Computed values

crystal & system & theory & remark & energy of the segregated solute minus that of the solute on a substitutional site in bulk HfO$_2$ [eV] \\
\hline
Si on the Hf sublattice at the (011) twin boundary of monoclinic HfO$_2$ & substituting on the most open Hf site, charge 0, one solute atom per 1.13 nm² & r2SCAN & not checked against measurements & -1.53 \\